Calculated properties

Crystal; Case; Method; Remark; Result
Hf0.5Zr0.5O2:Ge (Pca2₁, Ge on 6.25% of cation sites); coherently strained (111) film, -1% biaxial, disorder represented by one Hf15Zr15Ge2O64 quasirandom cell, single ferroelectric domain, 1-axis long, 3-axis parallel to the fluorite-referenced polarization; LDA; not checked against measurements; piezoelectric constant d33,f of a clamped film (along its normal) -3.35 pm/V
polar orthorhombic (Pca21) HfO2 with Al on 6.25% of the cation sites, Si on 3.12% of the cation sites and compensating vacancies on 1.56% of the O sites; stress-free, one quasi-random Hf29Al2SiO63 cell, single domain, axis 1 the long one and 3 along the polarization as counted from fluorite; r2SCAN; not checked against measurements; piezoelectric constant d33,f of a clamped film (along c) -4.60 pm/V
Mg-Ti co-doped wurtzite GaN with 8.33% Mg and 8.33% Ti on the cation sites; (0001) film, ε_xx = ε_yy = +2%, single SQS cell (Ga40Mg4Ti4N48), single ferroelectric domain; PBEsol; the same calculation in r2SCAN+rVV10 missed its lab check; piezoelectric constant d33,f of a clamped film (along its normal) 4.71 pm/V
yttrium-doped wurtzite AlN (8.33% of cation sites); (0001) film, ε_xx = ε_yy = +1%, single SQS cell (Al44Y4N48), single ferroelectric domain; r2SCAN; the same calculation in r2SCAN+rVV10 missed its lab check; piezoelectric constant d33,f of a clamped film (along its normal) 6.03 pm/V
polar orthorhombic (Pca21) ZrO2; (011) film at +1% biaxial strain, single domain, axis 1 the long one and 3 along the polarization as counted from fluorite; LDA; not checked against measurements; piezoelectric constant d33,f of a clamped film (along its normal) -2.42 pm/V
polar orthorhombic (Pca21) ZrO2 with Y on 6.25% of the cation sites and Nb on 6.25% of the cation sites; (001) film at +2% biaxial strain, one quasi-random Zr28Y2Nb2O64 cell, single domain, axis 1 the long one and 3 along the polarization as counted from fluorite; LDA; not checked against measurements; piezoelectric constant d33,f of a clamped film (along its normal) -7.37 pm/V
lanthanum-doped wurtzite AlN (33.3% of cation sites); (0001) film, ε_xx = ε_yy = +2%, single SQS cell (Al32La16N48), single ferroelectric domain; PBEsol; the same calculation in r2SCAN+rVV10 missed its lab check; piezoelectric constant d33,f of a clamped film (along its normal) 7.11 pm/V
wurtzite Al0.75Sc0.25N with La on 16.7% of the cation sites; (0001) film at -2% biaxial strain, one quasi-random Al28Sc12La8N48 cell, single domain; LDA; the same calculation in r2SCAN+rVV10 missed its lab check; piezoelectric constant d33,f of a clamped film (along its normal) 6.68 pm/V
Ca-Zr co-doped wurtzite AlN with 8.33% Ca and 8.33% Zr on the cation sites; (0001) film, ε_xx = ε_yy = 0%, single SQS cell (Al40Ca4Zr4N48), single ferroelectric domain; LDA; the same calculation in r2SCAN+rVV10 missed its lab check; piezoelectric constant d33,f of a clamped film (along its normal) 7.06 pm/V
Zn-Ti co-doped wurtzite AlN with 8.33% Zn and 8.33% Ti on the cation sites; (0001) film, ε_xx = ε_yy = -1%, single SQS cell (Al40Zn4Ti4N48), single ferroelectric domain; LDA; the same calculation in r2SCAN+rVV10 missed its lab check; piezoelectric constant d33,f of a clamped film (along its normal) 4.80 pm/V
polar orthorhombic (Pca21) HfO2 with Sc on 6.25% of the cation sites and compensating vacancies on 1.56% of the O sites; coherently strained (001) film, 0% biaxial, disorder represented by one Hf30Sc2O63 quasirandom cell, single ferroelectric domain, 1-axis long, 3-axis parallel to the fluorite-referenced polarization; r²SCAN+rVV10; not checked against measurements; piezoelectric constant d33,f of a clamped film (along its normal) -3.08 pm/V
HfO2:Ce (Pca2₁, Ce on 12.5% of cation sites); coherently strained (111) film, +2% biaxial, disorder represented by one Hf28Ce4O64 quasirandom cell, single ferroelectric domain, 1-axis long, 3-axis parallel to the fluorite-referenced polarization; r2SCAN; not checked against measurements; piezoelectric constant d33,f of a clamped film (along its normal) -1.85 pm/V